DFT results

silicon carbide (F4̄3m), Li_i at the 30° Si-core Shockley partial, Burgers vector 1/6⟨112⟩, line along ⟨110⟩, glide plane (111), core structure: glide set, with its core atoms paired along the line, one defect per 12.3 Å of line by HSE06 on r²SCAN geometries (remark: the same calculation in r2SCAN missed its lab check in Si) → dislocation binding energy of the defect with charge +1, positive if attractive 0.81 eV